{"compound": "Ag2Cr3NbS8", "space_group": "R-3m", "system": "spins up-up-down", "method": "r²SCAN-L", "net magnetization [μ_B/atom]": 0.21}
{"compound": "CuPdCo4", "space_group": "P-6", "method": "r2SCAN", "net magnetization [μ_B/atom]": 1.31}
{"compound": "americium oxybromide", "system": "atomically thin sheet", "method": "PBEsol+U", "net magnetization [μ_B/atom]": 2.00}
{"compound": "strontium cobalt tungstate", "space_group": "Fm-3m", "system": "+0.8% biaxial strain in the (001) plane", "method": "PBEsol", "net magnetization [μ_B/atom]": 0.30}
{"compound": "chromium(II) sulfide", "space_group": "P6_3/mmc", "system": "+2.4% biaxial strain in the (0001) plane", "method": "PBEsol", "net magnetization [μ_B/atom]": 0.00}
{"compound": "TaW2Mo3Co7", "space_group": "R3m", "method": "r2SCAN", "net magnetization [μ_B/atom]": 0.79}
{"compound": "Al3Co4Ti2", "space_group": "P-3m1", "method": "LDA", "net magnetization [μ_B/atom]": 0.00}
{"compound": "Nb2CoAl4", "space_group": "Cm", "method": "MS-PBEl", "net magnetization [μ_B/atom]": 0.21}
{"compound": "CrMn2Se6", "space_group": "C2/m", "method": "mBEEF", "net magnetization [μ_B/atom]": 0.91}
{"compound": "Mn2NiGa3", "space_group": "P4/mmm", "method": "PBEsol+SOC", "net magnetization [μ_B/atom]": 0.74}
{"compound": "Ni2PtMn", "space_group": "P4/mmm", "method": "PBEsol+SOC", "net magnetization [μ_B/atom]": 1.11}
{"compound": "Cd3Pt4Mn", "space_group": "Pmmm", "system": "on the lattice of MnPt4Zn3", "method": "BEEF-vdW", "net magnetization [μ_B/atom]": 0.56}
{"compound": "AuCoCaSi2", "space_group": "I-4m2", "method": "r2SCAN", "net magnetization [μ_B/atom]": 0.28}
{"compound": "ZnCoBa2N2", "space_group": "Pmmm", "method": "r2SCAN", "net magnetization [μ_B/atom]": 0.00}
{"compound": "MnTlBr3", "space_group": "Pm-3m", "system": "on the lattice of TlMnCl3", "method": "PBEsol", "net magnetization [μ_B/atom]": 0.00}
{"compound": "chromium diarsenide", "space_group": "Pnn2", "system": "at 7.5 GPa", "method": "HSE06", "net magnetization [μ_B/atom]": 0.00}